DFT results

crystal	space group	system	functional	density of states within about 0.4 eV of the Fermi level [states/eV per atom]
tetragonal NbMo7	P4/mmm	W_Mo (site 1 of 4), substituted fraction x = 1/28	DFT-HSE06	0.393